First-principles data

PBEsol run on PdNiSi in No. 38, (010) face, slab thickness = 22.5 Å finished: work function = 4.95 eV
PBE run on TaTe2 in No. 194, 2D form, 3-layer slab finished: N(E) within ~0.2 eV of E_F = 0.829 states/eV per atom
PBEsol run on InAl2P3 in I-4m2, (100) surface, 4.0 Å film finished: CBM depth below vacuum = 3.81 eV
PBE run on Li2AuGe in No. 216, neutral V_Li center (next to 4 Au and 4 Li), vs. pure elements, 32 atoms/cell finished: defect formation enthalpy ΔH_f = 1.12 eV
rVV10 run on TiSnSe4 in No. 31 finished: N(E) within ~0.4 eV of E_F = 0.401 states/eV per atom
PBEsol0 run on Hf2TiVO8 in No. 6, neutral Vac_O center (site 1 of 8), calculated in a cell of 24 atoms (remark: doubtful) finished: calculated widest band gap in the vicinity of the Fermi level = 1.724 eV
LDA run on CrP in No. 194 finished: heat of formation = -0.63 eV atom⁻¹; vs experiment: CrP (Pnma): formation enthalpy = -106.7 kJ/mol (298 K, relative to red phosphorus)
PBE run on cubic Laves phase Au2Pb, neutral V_Pb center, calculated in a cell of 24 atoms finished: average outward displacement of the defect's nearest neighbors = -0.070 Å, maximum displacement of a host atom from its unrelaxed position = 0.452 Å
LDA run on Sr4Bi3 in No. 220, neutral Sr_Bi center, calculated in a cell of 28 atoms finished: N(E) within ~0.4 eV of E_F = 0.154 states/eV per atom
r²SCAN run on Cd4S2TeSe in No. 6 finished: Voigt–Reuss–Hill shear modulus = 15.87 GPa, Hill-averaged Young's modulus = 43.25 GPa, excess enthalpy over a mechanical mixture of Pmn21 Cd2SSe and Pmn21 Cd2STe = 4.239 meV/atom, Hill-averaged Poisson ratio = 0.362, polycrystalline longitudinal elastic wave velocity v_l = 3.745 km/s, transverse elastic wave velocity in the polycrystal = 1.740 km/s
rSCAN run on In2Sc2Se3Te3 in No. 44 (remark: doubtful: it includes the strain energy of another functional's geometry) finished: heat of formation = -0.90 eV atom⁻¹
PBE run on rock-salt HfN in No. 225, (001) face, slab thickness = 13.6 Å finished: specific surface energy = 1.42 J m-2
PET-OMAD-S (machine-learned potential) run on BiRuO3 in No. 161, Cd_Bi center, sublattice concentration 1/6 finished: substitution energy E_sub = 0.25 eV
PBEsol run on In2AlN2As in No. 8 finished: heat of formation = -0.20 eV atom⁻¹
LDA run on Zr6AlSn in No. 200, Ge_Al center, sublattice concentration 1/4 (remark: doubtful: it includes the strain energy of another functional's geometry) finished: substitution energy E_sub = -0.55 eV
PBE run on BaCr2As2 in No. 139, (101) face, slab thickness = 3.9 Å (remark: not the ground state) finished: net spin moment = 1.60 μ_B/atom